{"compound": "B interstitial at the Σ5 (210)/[001] symmetric tilt GB in NiSi2 (fluorite structure)", "system": "most stable site, one solute atom per 1.30 nm²", "method": "r²SCAN", "nearest Si neighbor distance of the B solute [angstrom]": 1.98, "nearest Ni neighbor distance of the B solute [angstrom]": 2.09, "q_Bader of the B solute [e]": -2.53, "volume of the Voronoi polyhedron around the B solute [Å3]": 10.1}
{"compound": "BMe3 adsorbed on α-cristobalite SiO2(101) with 2.4 OSiMe3 and 2.4 OH per nm²", "system": "coverage 0.61 per nm², intact", "method": "r2SCAN+rVV10", "remark": "one of several forms of this termination", "shortest adsorbate-surface C(ads)···H(surf) contact (non-bonded) [angstrom]": 2.73}
{"compound": "clean (100)-oriented TiN surface", "system": "MoO2Cl2 adsorbed on a full inhibitor layer of butanal (bound by butanal → C4H7O* + ½ H2; 5.6 per nm²), 1.78 nm² cell", "method": "transition-state theory on r2SCAN+rVV10", "remark": "not checked against measurements; it binds more strongly between the inhibitors; rates may be too high at low temperature; with estimated vibrations", "activation energy of non-dissociative desorption at 400 °C (Arrhenius) [eV]": 0.45, "log10 of the attempt frequency for molecular desorption in s⁻¹ at 400 °C": 16.4, "log10[k_des,mol (s⁻¹)] at 250 °C": 12.1, "log10[k_des,mol (s⁻¹)] at 400 °C": 13.1}
{"compound": "freestanding (110)-oriented cubic Fm-3m ZrO2 thin film with a thickness of 12 cation layers", "system": "bare, held to its symmetry", "method": "r2SCAN+rVV10", "remark": "not checked against measurements; keeps its phase only while its symmetry is held", "surface stress along the 5.08 Å cell edge (tensile positive) [N/m]": -2.49, "in-plane surface stress normal to the 5.08 Å lattice vector (positive = tensile) [N/m]": 5.78, "abs. shear surface stress (along the 5.08 Å cell axis) [N/m]": 0.03}
{"compound": "contact between Al-terminated and Al2-terminated (110) faces of theta-phase CuAl2 with 11.5 fluorine atoms per square nanometer in between", "system": "listed from the bottom up, close-packed rows parallel", "method": "r²SCAN", "remark": "this method missed its lab check; an idealized interface; the parted faces rebuild; a lower structure may exist", "work of separation for the easiest cleavage plane [J m-2]": 0.72}
{"compound": "F⁻-mediated splitting of Ge(SiH3)(OH)2-SiH3 (SiGe model cluster) at its Ge–Si bond under aqueous conditions", "system": "1 further explicit water, etchant at 1 mol/L, associative path", "method": "ωB97M-V/C-PCM//B3LYP-D4", "remark": "this method missed its lab check; with so few waters the separated reactants lie too high, so the etchant seems too reactive; ωB97M-V's barriers for Ge and SiGe are far above those from measured etch rates", "overall free-energy barrier ΔG‡ (25 °C, largest climb from the reactants or any earlier minimum) [kJ/mol]": 86.2, "base-10 logarithm of the per-bond Eyring rate in s⁻¹ at 25 °C and an etchant concentration of 1 mol L⁻¹": -2.3}
{"compound": "amorphous In-Ga-Zn oxide (In:Ga:Zn = 1:2:1)", "system": "O atom (neighbours Ga at 1.84 Å (which has 3 O), Zn at 1.96 Å (4 O), In at 2.23 Å (6 O); 3.27 Å from the defect) at an O vacancy (charge +1; the missing O was bonded to 2 In and 1 Ga; nearest metals Ga at 1.9 Å, In at 2.2 Å, In at 2.3 Å, Zn at 2.9 Å and In at 3.7 Å)", "method": "LAK on r2SCAN geometries", "remark": "not checked against measurements; a learned potential made the glass; this form is never the stable one in HSE06", "isotropic hyperfine interaction constant of the ¹⁷O nucleus [MHz]": -34.6, "smallest-magnitude ¹⁷O A-tensor principal component [MHz]": -26.1, "intermediate-magnitude principal value of the ¹⁷O hyperfine tensor [MHz]": -26.4, "principal ¹⁷O HFCC (largest in magnitude) [MHz]": -51.2}
{"compound": "single molybdenum atom substituted into the ruthenium lattice 2.1 Å beneath the (0001) face", "method": "RPBE on rescaled rev-vdW-DF2 geometries", "remark": "the same calculation in rev-vdW-DF2 missed its lab check on pure metals", "substitutional energy of Mo at the Ru site (μ_Mo and μ_Ru from the pure solids) [eV]": -0.60, "ΔE_seg (this site minus the equivalent site at 4.2 Å depth) [eV]": -0.39}